FeRh2Se4 (Cm) was studied in DFT-r2SCAN, where its ρλ product along the least favorable axis equals 189 ×10⁻¹⁶ Ω m².
Y2ScAl (Imm2) was studied in DFT-r2SCAN, where its ρλ product along the least favorable axis equals 25.9 ×10⁻¹⁶ Ω m².
Mg3Cu4 (I4/mmm) was studied in DFT-r2SCAN, where its ρλ product along the least favorable axis equals 10.2 ×10⁻¹⁶ Ω m².
Within DFT-r2SCAN, CeAm5N6 (C2/m) is found to have a ρλ product along the least favorable axis of 43.0 ×10⁻¹⁶ Ω m² and a transport spin polarization P_t of 100 %.